Simulation summary

Crystal; Case; Functional; Remark; Gibbs energy of the second transition state relative to the separated reactants (H transfer, 25 °C) [kJ/mol]
aqueous wet-etch step cleaving the Ti-N bond of Ti(OH)3-NHTi(OH)3 with HO2⁻ as an intact O-O-bonded species, Ti(OH)3-NHTi(OH)3 representing the oxidised surface of Ti nitride; 3 further explicit waters, etchant at 1 mol/L, a path on which the metal first binds the new group; ωB97M-V/C-PCM//B3LYP-D4; "this method missed its lab check; in ωB97M-V/SMD it lies below a neighboring minimum, so is no barrier from that side; includes the metal's uptake of water; the metal may hold too few waters; forms with a further bridge, which can be much lower, were left out"; -89.0
scission of the Si-N bond of Si(NH2)3-NH2 (a Si3N4 model cluster) by OH⁻ in aqueous solution; 4 further explicit waters, etchant at 1 mol/L, associative path; DLPNO-CCSD(T)/CBS//B3LYP-D4 plus ωB97M-V/SMD solvation; "this method missed its lab check; in ωB97M-V/SMD it lies below a neighboring minimum, so is no barrier from that side"; 39.1